First-principles data

When the reaction Hf(CH3O)(MeCp)(CH3)* → Hf(MeCp)(CH3)* + CH3O* on Si-terminated HfSi(210) (axes b < c < a) is calculated with harmonic transition-state theory on RPBE//rev-vdW-DF2, the lg(k_fwd/s⁻¹) at 200 °C is -1.4, the lg(k_fwd/s⁻¹) at 300 °C is 1.1, the lg(k_fwd/s⁻¹) at 400 °C is 2.8 and the log10 of the reverse reaction rate per site in s⁻¹ at unit coverages and 300 °C is 2.0. When the abstraction reaction Ti(CH3)Cl3 + H → Ti(CH2)Cl3 + H2 in the gas phase is calculated with ωB97M-V//ωB97X-D3(BJ) (remark: this method missed its lab check on transition metals' reaction enthalpies), the ΔH_rxn at 298 K is -15.7 kJ mol⁻¹, the reaction Gibbs energy Δ_rG at 100 °C and 1 bar is -31.4 kJ mol⁻¹, the reaction Gibbs energy Δ_rG at 200 °C and 1 bar is -35.3 kJ mol⁻¹, the reaction Gibbs energy Δ_rG at 300 °C and 1 bar is -39.3 kJ mol⁻¹ and the reaction Gibbs energy Δ_rG at 400 °C and 1 bar is -43.2 kJ mol⁻¹. We ran HSE06-D3(BJ)//r2SCAN+rVV10 on the etch step (*Ge)GeH(OH)2 → *GeH + Ge(OH)2(g) (Ge(OH)2 leaving) on Ge(111) with a monolayer of H (one on each outermost Ge atom) (A_cell = 1.25 nm²) (remark: its k-points omit Γ, so the gap may be too wide) and found that its bottom of the slab's unoccupied states relative to vacuum at the end of the step, with any evolved gas removed is -3.05 eV. When the reaction O-H* + SiBr4 → O-SiBr3* + HBr (first ligand exchange) on hydroxylated monoclinic HfO2 (-111) with terminal and bridging OH densities of 2.3 and 2.3 nm⁻² respectively (A_cell = 1.31 nm²) is calculated with r2SCAN+rVV10, the pre-reaction HOMO level of the slab relative to E_vac is -7.02 eV, the lowest unoccupied orbital energy of the unreacted slab on the vacuum scale is -2.18 eV and the change in the slab's outward dipole per supercell on going from the initial surface to the saddle point is -0.14 e Å. We ran DFT-r2SCAN on Pt on Ti's site in rutile TiO2 in P42/mnm (net spin 2 μB at charge +2 and 1 μB at charge +1) (remark: the spin is unsure; depends on the cell's size; the host itself traps this carrier about as well; this method missed its lab check) and found that its (+2/+1) level relative to the valence band maximum is 0.10 eV and its (+2/+1) level's depth below the conduction band minimum is 2.12 eV. We ran DFT-HSE06 on the (V_N–Zn_Ga) defect complex in α-gallium(III) nitride (charge +1, spin 1/2, about Cs symmetry, nucleus: Ga with 3 N at 1.90 Å, with the most spin, mean of 2 alike) (remark: this charge is never the stable one; the isotropic part lacks core polarization) and found that its ⁶⁹Ga principal hyperfine coupling constant (smallest in magnitude) is 110 MHz, its ⁶⁹Ga principal hyperfine coupling constant (second largest in magnitude) is 110 MHz and its largest-magnitude principal value of the ⁶⁹Ga hyperfine tensor is 212 MHz. When an ordered monolayer of the carboxylic acid C13H10O2 (R-COOH → RCOO* + H*, R = biphenyl-4-yl, H* on a surface anion) on clean rutile SnO2(110) (areal density 2.33 nm⁻², 1-molecule supercell) is calculated with rev-vdW-DF2 (remark: this kind of calculation missed its lab check; sensitive to the slab's thickness), the monolayer thickness (top atom of the uncoated surface to top atom of the molecules, excluding H) is 6.2 Å. We ran r2SCAN+rVV10 on the 10-cation-layer free-standing (0001) slab of hexagonal wurtzite ZnO (P63mc) (2×2 surface unit cell (36 Å²) with 2 each of OH⁻ and H⁺ adsorbed on the positive and negative sides, respectively) (remark: not checked against measurements) and found that its effective CN in cation plane 1, counted from the surface toward which the polarization points is 4.3, its effective CN in cation plane 2, counted from the surface toward which the polarization points is 4.0, its effective CN in cation plane 3, counted from the surface toward which the polarization points is 4.0, its effective CN in cation plane 4, counted from the surface toward which the polarization points is 4.0, its effective CN in cation plane 5, counted from the surface toward which the polarization points is 4.0 and its effective CN in cation plane 6, counted from the surface toward which the polarization points is 4.0. We ran DFT-r2SCAN on an O atom (bonded to 2 In and 1 Zn; 2.78 Å from the defect) at an O vacancy (charge +2; the missing O was bonded to 2 Ga and 2 Zn; nearest metals Ga at 2.1 Å, Zn at 2.2 Å, Zn at 2.5 Å, Ga at 2.6 Å and Ga at 3.4 Å) in amorphous In-Ga-Zn oxide (In:Ga:Zn = 1:2:1) (remark: such values missed their lab check; a learned potential made the glass) and found that its ¹⁷O quadrupolar coupling constant C_Q is 5.16 MHz and its electric-field-gradient (EFG) asymmetry η is 0.56. When a missing nitrogen atom with 2 added hydrogen atoms near the interface of Si3N4 with the polar faces of GaN (Ga-face (0001) GaN/a-Si3N4 interface 1, 1.5 Å into the Si3N4) is calculated with DFT-HSE06 (remark: one site in one model; one charge is only metastable; its rebonding leaves an atom further out short of a bond; this method missed its lab check), the defect transition level (+1/0) above E_V of GaN is 3.30 eV. When the gas-phase abstraction SiCl(CH3)3 + Br → SiCl(CH2)(CH3)2 + HBr is calculated with ωB97X-D3(BJ), the S(products) − S(reactants) at 298 K and 1 bar is 41.4 J/(mol K) and the ΔZPE_rxn is -19.7 kJ mol⁻¹. We ran DFT (LDA) on layered hexagonal phase of ZnO containing sodium at 8.33% and indium at 8.33% of the cation sites, constrained to stay flat (σ = 0, single SQS configuration, Zn40Na4In4O48) (remark: not checked against measurements) and found that its ΔE vs. wurtzite (B4) is 73.2 meV per formula unit. When acetylacetone (enol) adsorbed on AlN(10-10), with one OH on each top Al and one H on each top N (adsorbed as the whole molecule, 1.08 per square nanometre) is calculated with ωB97M-V//r2SCAN+rVV10 (remark: not checked against measurements; the surface is metastable, as it has a lower form), the adsorption energy E_ads (negative = exothermic) is -0.70 eV. When the reaction of H2O2 with AlCl2(H2O)–OAl(OH)2(H2O) (model compound for Al2O3) in water that cleaves the Al–O linkage but not the reagent's O–O bond (+3 explicit H₂O, c(etchant) = 1 mol/L, metal first coordinates the entering group, alternative to the most favorable path found) is calculated with ωB97M-V/SMD//B3LYP-D4 (remark: this method missed its lab check; the metal has fewer neighbors than in many solids, so may react far more easily than its film; the metal may hold too few waters; ωB97M-V's barriers on metals are below measured ones; forms with a further bridge, which can be much lower, were left out), the Δ‡G at 25 °C (greatest increase from the reactants or any preceding local minimum) is 60.7 kJ mol⁻¹. We ran optB88-vdW//rev-vdW-DF2 on the decomposition of surface-bound Al(C2H5)F to surface-bound AlF and C2H5 on aluminum-terminated NiAl(100) (remark: this method puts whole depositions too far uphill) and found that its reaction energy with each species adsorbed separately is -0.39 eV. When an O atom (bonded to 1 In and 2 Ga; 2.75 Å from the defect) at an O vacancy (charge +2; the missing O was bonded to 2 In and 2 Ga; nearest metals Ga at 2.4 Å, In at 2.5 Å, Ga at 2.6 Å, In at 2.9 Å and In at 3.6 Å) in amorphous In-Ga-Zn-O (In:Ga:Zn = 2:3:1) is calculated with HSE06 on r2SCAN geometries (remark: such values missed their lab check; a learned potential made the glass), the ¹⁷O quadrupolar coupling constant C_Q is 4.24 MHz. When a Ga atom (bonded to 5 O; 3.10 Å from the defect) at an O vacancy (charge 0; the missing O was bonded to 3 Ga and 1 Zn; nearest metals Ga at 1.6 Å, Ga at 1.7 Å, Ga at 2.1 Å, Zn at 2.4 Å and Ga at 3.1 Å) in amorphous Ga-Zn-O with Ga:Zn = 1:2 is calculated with HSE06 on r2SCAN geometries (remark: such values missed their lab check; a learned potential made the glass; the sign means little, as η is near 1), the ⁷¹Ga QCC (C_Q) is -11.6 MHz. When the (V_Si–Zr_Si) defect complex in quartz (silicon dioxide) in P3221 (lowest formation energy configuration for each q) is calculated with DD-r2SCAN (remark: depends on the cell's size; not checked against measurements), the pressure coefficient of ε(0/-1) − E_V is 35 meV/GPa and the pressure dependence of the (0/-1) level depth below E_C, d(E_C − E_T)/dP is 94 meV/GPa. When the wet-etch step in which H3PO4 cleaves the Si-O bond of Si(CH2CH2CF3)(OH)2-OSiH3, a cluster representing a low-κ film or a silane monolayer, in aqueous solution (3 extra explicit H2O, [etchant] = 1 M, associative pathway) is calculated with LC-ωPBE-D3(BJ)/SMD//B3LYP-D4 (remark: this method missed its lab check; in ωB97M-V/SMD it lies below a neighboring minimum, so is no barrier from that side), the Gibbs free energy of TS2 (Si–O bond cleavage) relative to the separated reactants at 25 °C is 67.8 kJ mol⁻¹. We ran r2SCAN ΔSCF on r2SCAN+rVV10 geometries on an O atom (in BClHO; bonded to H and B; donating an H bond to O) of the adsorbed product of the step O-BCl2* + H2O → O-BCl(OH)* + HCl (earlier: BCl3 binds at O-H and loses Cl as HCl) on amorphous InGaZnO4 with 6.9 OH groups/nm² (coverage = 0.86/nm2) (remark: not checked against measurements; one small patch, and a learned potential made the glass; the surface is metastable, as it has a lower form; the product may have lower forms) and found that its O 1s CLS relative to O coordinated to 2 H in an isolated H2O molecule is -3.07 eV, its O 1s XPS shift due to initial-state effects, relative to O with 2 bonded H neighbors in H2O vapor is -0.37 eV and its final-state relaxation contribution to the O 1s chemical shift from oxygen bonded to 2 hydrogen atoms in the free H2O molecule is -2.70 eV. We ran DFT-r2SCAN on a Ga atom (bonded to 5 O; 2.00 Å from the defect) at an O vacancy (charge +2; the missing O was bonded to 3 Ga; nearest metals Ga at 1.7 Å, Ga at 2.0 Å, Ga at 2.8 Å, Ga at 3.3 Å and Ga at 3.3 Å) in amorphous Ga2O3 (remark: not checked against measurements; a learned potential made the glass; includes a lasting rearrangement of the glass; without the cell's charged background, about 0.2 eV higher per unit of positive charge; with the core hole its sign may differ) and found that its ΔE_B(Ga 1s, initial state) with respect to the pristine-film Ga average is 0.41 eV and its initial-state Ga 1s core-level shift (CLS) from the same atom's binding energy in the pristine structure is 0.14 eV. When a Ga atom (bonded to 4 O; 3.70 Å from the defect) at an O vacancy holding one H (charge -1; as H on metal; the missing O was bonded to 3 Ga; nearest metals Ga at 1.9 Å, Ga at 2.1 Å, Ga at 2.4 Å, Ga at 2.7 Å and Ga at 3.4 Å) in amorphous In-Ga-O with In:Ga = 1:2 is calculated with HSE06 on r2SCAN geometries (remark: such values missed their lab check; a learned potential made the glass; it may ionize in a larger cell; metals trap two of the electrons, and in HSE06 such forms are almost never as stable as charge +1), the ⁷¹Ga QCC (C_Q) is -11.8 MHz. When aqueous-phase oxidation of the Si-Si bond of SiF3-SiF3 (Si cluster model) by H2O2 (1 M etchant, +3 explicit H2O, multi-step oxidation) is calculated with LC-ωPBE-D3(BJ)/SMD//B3LYP-D4 (remark: this method missed its lab check; the change with temperature is unreliable), the log10 k (Eyring, per bond, k in s⁻¹, 80 °C, 1 M etchant) is 4.9. When Zr–O bond cleavage in Zr(OH)3-OZr(OH)3 (a cluster model of ZrO2) by H3PO4 in aqueous solution (with 6 extra explicit water molecules and 1 M etchant, route where the new group first attaches to the metal) is calculated with LC-ωPBE-D3(BJ)/SMD//B3LYP-D4 (remark: this method missed its lab check; includes the metal's uptake of water; the metal may hold too few waters; forms with a further bridge, which can be much lower, were left out), the free energy of the pre-reaction complex with respect to the isolated reactants at 25 °C is -125.4 kJ mol⁻¹, the relative Gibbs energy of TS1 (Zr-O formation, 25 °C, separated reactants taken as zero) is -80.2 kJ mol⁻¹, the Gibbs free energy of the intermediate (bond intact, new non-water ligand on the metal) relative to the separated reactants at 25 °C is -133.1 kJ mol⁻¹, the Gibbs free energy of TS2 (Zr–O bond cleavage) relative to the separated reactants at 25 °C is -82.9 kJ mol⁻¹ and the ΔG of the product complex vs. separated reactants (25 °C) is -130.3 kJ mol⁻¹.